clean Ni(111), ordered monolayer of the carboxylic acid C13H26O2 (R-COOH → RCOO* + ½ H2, R = dodecyl), 1-molecule cell, 4.81 molecules/nm² by r²SCAN+rVV10 on rev-vdW-DF2 geometries (remark: not checked against measurements; uncertain by about 0.2 μB) => adsorption-induced change in the spin magnetic moment of the ferromagnetic slab 0.0 μB per molecule